First-principles data

hydrogenated amorphous silicon, with 10% H (modelled as H12Si108), reaction Si-H + NH3 → Si-NH2 + H2 of one molecule with one Si-H bond, at one 1.5 Å bond picked for a low transition state, with the attacked Si bonded to H at 1.50, Si at 2.35, Si at 2.36 and Si at 2.38 Å, and the leaving H to 1 Si, in the product by r²SCAN+rVV10 (remark: a learned potential made the glass) → r(Si_attacked–N_molecule) 1.73 angstrom